We ran r²SCAN on the (-111) facet of ordered Hf0.25Zr0.75O2 (P1, no. 1) (top layer half a plane of O, then O and O and, on the other side, top layer half a plane of O, then 2 O) and found that its surface energy averaged over both terminations is 1.35 J/m^2 and its average of the principal surface stresses (mean of both faces, tension positive) is 4.2 N/m. We ran r²SCAN on RuB2 (Pmmn, no. 59) and found that its formation energy per atom is -0.3 eV atom⁻¹.